Calculated properties

At the r2SCAN on r2SCAN+rVV10 geometries level, the reaction Hf-O + H2 → Hf-H + H-O of one molecule with one Hf-O bond in a-Hf₂Si₂O₅N₂ (at one 1.96 Å bond picked for a low transition state, with the attacked Hf bonded to 4 O and 2 N, and the leaving O to 1 Si and 1 Hf at an angle of 131° to the bond) (remark: the same calculation in r2SCAN+rVV10 missed its lab check on reaction energies; a learned potential made the glass; other bonds change too; the search is unsure in glasses with a metal; the attacked bond doesn't fully break) shows a reaction energy ΔE referenced to the isolated molecule and the bare glass, negative if favorable of 0.95 eV.

According to rev-vdW-DF2//r2SCAN+rVV10, the etch step *RuO + *F → RuOF(g) (the Ru is an adatom, and takes F from the terrace) on Ru(10-10) with 4.4 F per nm² on its terrace (0.92 nm² cell) (remark: not checked against measurements; its electronic state is in doubt; r2SCAN+rVV10's magnetism here may be an artefact) has an E_rxn to the adsorbed product state of 0.08 eV and a reaction energy, final state the adsorbed product in its most stable form found of -0.60 eV.